Computed values

Calculations on the (010) surface of Ag2GeS2Te (space group Imm2) (5.9 Å film) with DFT (PBEsol) yield an ionisation energy of 5.05 eV.

Calculations on the (11-20) TaTi2O6 surface (space group P-31m) (7.4 Å thick film) with DFT (r2SCAN) yield a workfunction of 4.49 eV.

With SCAN, we obtain for the (010) surface of Sr2CaP4 (space group Fdd2) (12.8 Å film) an electron affinity of 2.23 eV.

With DFT (r2SCAN), we obtain for the (010) surface of Sc4HfN5 (space group Immm) (8.9 Å film) a mean density of states in a window of roughly ±0.2 eV centred on EF of 0.143 states/eV per atom.